Calculated properties

r2SCAN+rVV10 gives initially clean Pd(100) after adsorption of 9.9 Cl atoms per nm² (1.21 nm² slab cell) (remark: from a provisional projection; its electronic state is in doubt; r2SCAN+rVV10's magnetism here may be an artefact) an average ICOHP of the Cl-Pd bonds for added Cl coordinated to 2 Pd of -1.90 eV and an avg. Cl-Pd bond order from ICOBI, added Cl on 2 Pd of 0.30.